Relaxed structures from a DFT study of the reaction H2* → 2 H* on Rh(211) precovered with 2.2 (MeCp) per nm²

They can include metastable forms and reference structures, such as a clean host or a free molecule. Learned potentials proposed many of the starting structures, and made any amorphous part.

A slab (C24H28Rh120), relaxed in rev-vdW-DF2 with the first 60 atoms held:
172
Lattice="13.4753 0 0 -2.6951 13.2031 0 0 0 25" pbc="T T F"
Rh 6.738 0 6
Rh -0.27 1.32 6
Rh 6.199 2.641 6
Rh -0.808 3.961 6
Rh 5.66 5.281 6
Rh -1.347 6.601 6
Rh 5.121 7.922 6
Rh -1.887 9.242 6
Rh 4.582 10.562 6
Rh -2.426 11.883 6
Rh 2.156 0.44 6.778
Rh 8.624 1.76 6.778
Rh 1.617 3.081 6.778
Rh 8.085 4.401 6.778
Rh 1.078 5.721 6.778
Rh 7.546 7.042 6.778
Rh 0.539 8.362 6.778
Rh 7.007 9.682 6.778
Rh 0 11.002 6.778
Rh 6.468 12.323 6.778
Rh 11.05 0.88 7.556
Rh 4.043 2.2 7.556
Rh 10.511 3.521 7.556
Rh 3.504 4.841 7.556
Rh 9.972 6.161 7.556
Rh 2.965 7.482 7.556
Rh 9.433 8.802 7.556
Rh 2.426 10.122 7.556
Rh 8.894 11.443 7.556
Rh 1.887 12.763 7.556
Rh 0 0 8.334
Rh 6.468 1.32 8.334
Rh -0.539 2.641 8.334
Rh 5.929 3.961 8.334
Rh -1.078 5.281 8.334
Rh 5.39 6.601 8.334
Rh -1.617 7.922 8.334
Rh 4.851 9.242 8.334
Rh -2.156 10.562 8.334
Rh 4.312 11.883 8.334
Rh 8.894 0.44 9.112
Rh 1.887 1.76 9.112
Rh 8.355 3.081 9.112
Rh 1.347 4.401 9.112
Rh 7.816 5.721 9.112
Rh 0.808 7.042 9.112
Rh 7.277 8.362 9.112
Rh 0.27 9.682 9.112
Rh 6.738 11.002 9.112
Rh -0.269 12.323 9.112
Rh 4.312 0.88 9.89
Rh 10.78 2.2 9.89
Rh 3.773 3.521 9.89
Rh 10.241 4.841 9.89
Rh 3.234 6.161 9.89
Rh 9.702 7.482 9.89
Rh 2.695 8.802 9.89
Rh 9.163 10.122 9.89
Rh 2.156 11.443 9.89
Rh 8.624 12.763 9.89
Rh 6.724 0 10.653
Rh 13.189 1.315 10.659
Rh 6.181 2.639 10.658
Rh 12.651 3.962 10.66
Rh 5.645 5.28 10.664
Rh 12.114 6.601 10.664
Rh 5.109 7.92 10.66
Rh 11.583 9.242 10.665
Rh 4.567 10.555 10.663
Rh 11.035 11.875 10.658
Rh 2.136 0.407 11.433
Rh 8.602 1.773 11.41
Rh 1.599 3.077 11.392
Rh 8.064 4.396 11.424
Rh 1.059 5.734 11.411
Rh 7.534 7.046 11.428
Rh 0.525 8.355 11.427
Rh 7.001 9.655 11.417
Rh -0.02 11.006 11.434
Rh 6.445 12.317 11.396
Rh 11.05 0.891 12.195
Rh 4.042 2.181 12.194
Rh 10.509 3.524 12.192
Rh 3.507 4.854 12.194
Rh 9.975 6.16 12.219
Rh 2.964 7.485 12.19
Rh 9.44 8.8 12.187
Rh 2.424 10.119 12.215
Rh 8.898 11.42 12.195
Rh 1.883 12.759 12.181
Rh 6.46 1.311 13.023
Rh 12.924 2.648 13.023
Rh 5.92 3.955 13.028
Rh 12.393 5.279 13.033
Rh 5.388 6.612 13.019
Rh -1.613 7.916 13.027
Rh 4.846 9.242 13.02
Rh 11.309 10.562 13.039
Rh 4.297 11.885 13.019
Rh 10.767 13.2 13.008
Rh 8.862 0.411 13.669
Rh 1.846 1.784 13.668
Rh 1.323 4.376 13.674
Rh 7.786 5.717 13.669
Rh 0.241 9.679 13.675
Rh 6.695 11.022 13.661
Rh 8.287 3.046 13.828
Rh 0.756 7.006 13.851
Rh 7.217 8.366 13.899
Rh -0.344 12.328 13.946
Rh 3.713 3.511 14.398
Rh 9.697 7.496 14.441
Rh 2.146 11.453 14.436
Rh 8.56 12.752 14.397
Rh 4.25 0.911 14.472
Rh 10.711 2.157 14.47
Rh 10.155 4.81 14.481
Rh 3.193 6.119 14.463
Rh 2.63 8.778 14.47
Rh 9.099 10.157 14.495
C 8.37 2.985 15.989
C 0.928 6.959 16.025
C 7.401 7.704 16.024
C 6.911 9.049 15.985
H 0.416 1.199 16.108
H 5.862 9.328 16.105
C -0.129 11.655 16.063
H 10.712 12.693 16.102
C -0.624 13.003 16.069
H 6.654 1.689 16.196
C 9.497 2.043 16.248
C 8.948 4.329 16.235
H 6.766 6.828 16.167
H -0.77 10.786 16.233
C 3.23 0.689 16.336
H 6.259 3.414 16.258
H -0.74 5.624 16.272
C 2.061 6.026 16.278
H -1.198 7.336 16.274
C 8.844 7.735 16.345
C 1.501 8.308 16.256
C 8.021 9.967 16.348
C 1.321 11.665 16.348
C 0.684 0.198 16.485
H 8.305 5.156 16.53
C 9.195 9.147 16.518
C 1.702 13.068 16.503
H 9.31 1.012 16.554
C 7.009 2.664 16.559
C 10.681 2.787 16.573
C 10.336 4.21 16.576
H 1.886 4.996 16.597
C -0.425 6.623 16.603
C 3.25 6.778 16.56
C 2.902 8.2 16.556
H 0.855 9.128 16.564
H 6.976 11.842 16.595
H 3.094 1.666 16.805
H 5.313 0.174 17.003
H 4.153 6.385 17.031
H 9.309 6.966 16.97
H 3.508 8.963 17.049
H 1.793 10.893 16.963
H 11.568 2.387 17.068
H 10.92 4.962 17.106
H 10.091 9.47 17.052
C 7.748 11.24 17.105
H 8.656 11.853 17.213
H 0.625 0.216 17.591
H 7.057 2.638 17.666
H -0.377 6.635 17.711
H 7.376 11.008 18.121
